1. organosilicate glass (SiCOH) with one methyl group to three Si (modelled as Si30C10O55H30), reaction Si-O + HF → Si-F + H-O of one molecule with one Si-O bond, at one 1.62 Å bond picked as typical, with the attacked Si bonded to 4 O, and the leaving O to 2 Si at an angle of 132° to the bond, with the molecule beside it, before it reacts: r2SCAN+rVV10 (remark: the glass is a bond-switching model) distance between the attacked Si and the leaving O 1.64 Å, distance of the molecule's fluorine atom from the attacked silicon atom 3.80 Å, distance of the transferred hydrogen atom from the molecule's fluorine atom 0.95 Å, interatomic distance between the departing O and the migrating H 1.79 Å
2. amorphous phase of SiO2, reaction Si-O + H2 → Si-H + H-O of one molecule with one Si-O bond, at one 1.64 Å bond picked for a low product, with the attacked Si bonded to 4 O, and the leaving O to 2 Si at an angle of 157° to the bond, in the product: r2SCAN+rVV10 (remark: a learned potential made the glass) distance between the attacked Si and the leaving O 3.66 Å, distance between the attacked Si and the attacking H of the molecule 1.45 Å, distance between the attacking H of the molecule and the transferred H 2.88 Å, interatomic distance between the departing O and the migrating H 0.97 Å
3. borophosphosilicate glass with three B and two P to 14 Si (modelled as Si28B6P4O75), reaction Si-O + H2 → Si-H + H-O of one molecule with one Si-O bond, at one 1.61 Å bond picked for a low transition state, with the attacked Si bonded to 4 O, and the leaving O to 2 Si at an angle of 149° to the bond, in the product: r2SCAN+rVV10 (remark: the glass is a bond-switching model) distance between the attacked Si and the leaving O 3.17 Å, distance between the attacked Si and the attacking H of the molecule 1.45 Å, distance between the attacking H of the molecule and the transferred H 2.07 Å, interatomic distance between the departing O and the migrating H 1.00 Å
4. porous OSG (SiCOH) with CH3/Si = 2/3 (Si27C18O45H54 cell), reaction Si-O + HF → Si-F + H-O of one molecule with one Si-O bond, at the saddle point for cleaving one typical 1.62 Å bond of a 139° Si–O–Si bridge, attacked Si center with 3 O and 1 C ligands, leaving O linked to 2 Si: r2SCAN+rVV10 (remark: the glass is a bond-switching model; the highest of 2 saddles) distance between the attacked Si and the leaving O 1.81 Å, distance of the molecule's fluorine atom from the attacked silicon atom 1.92 Å, distance of the transferred hydrogen atom from the molecule's fluorine atom 1.41 Å, interatomic distance between the departing O and the migrating H 1.04 Å
5. amorphous Si2N2O, reaction Si-O + H2 → Si-H + H-O of one molecule with one Si-O bond, at one 1.68 Å bond picked for a low product, with the attacked Si bonded to 3 O and 1 N, and the leaving O to 2 Si at an angle of 89° to the bond, in the product: r2SCAN+rVV10 (remark: a learned potential made the glass; other bonds change too) distance between the attacked Si and the leaving O 3.62 Å, distance between the attacked Si and the attacking H of the molecule 1.46 Å, distance between the attacking H of the molecule and the transferred H 4.36 Å, interatomic distance between the departing O and the migrating H 0.97 Å
6. phosphosilicate glass (P/Si molar ratio 0.125, simulated as Si32P4O74), reaction Si-O + HCl → Si-Cl + H-O of one molecule with one Si-O bond, in the pre-reactive complex for attack at Si in 4-fold O coordination, at a typical 1.61 Å bond to a leaving O that links 2 Si at an angle of 158°: r2SCAN+rVV10 (remark: the glass is a bond-switching model) distance between the attacked Si and the leaving O 1.61 Å, distance of the molecule's chlorine atom from the attacked silicon atom 4.04 Å, distance of the transferred hydrogen atom from the molecule's chlorine atom 1.30 Å, interatomic distance between the departing O and the migrating H 3.97 Å
7. amorphous SiOCN with 11% H (modelled as Si40O40N18C10H14), reaction Si-O + H2O → Si-OH + H-O of one molecule with one Si-O bond, at one 1.68 Å bond picked for a low transition state, with the attacked Si bonded to 2 O and 2 C, and the leaving O to 2 Si at an angle of 133° to the bond, in the product: r2SCAN+rVV10 (remark: the glass is a bond-switching model; the attacked bond doesn't fully break) distance between the attacked Si and the leaving O 2.11 Å, distance of the molecule's oxygen atom from the attacked silicon atom 1.71 Å, distance of the transferred hydrogen atom from the molecule's oxygen atom 1.87 Å, interatomic distance between the departing O and the migrating H 0.97 Å
8. amorphous phase of Si4O5N2, reaction Si-O + HF → Si-F + H-O of one molecule with one Si-O bond, at one 1.65 Å bond picked for a low product, with the attacked Si bonded to 2 O and 2 N, and the leaving O to 2 Si at an angle of 91° to the bond, with the molecule beside it, before it reacts: r2SCAN+rVV10 (remark: a learned potential made the glass) distance between the attacked Si and the leaving O 1.65 Å, distance of the molecule's fluorine atom from the attacked silicon atom 3.59 Å, distance of the transferred hydrogen atom from the molecule's fluorine atom 0.98 Å, interatomic distance between the departing O and the migrating H 2.99 Å